Mg3AsBi (No. 67), external pressure of 4 GPa; DFT-PBE; near-Fermi-level density of states (DOS, window half-width ≈ 0.2 eV) 0.234 states/eV per atom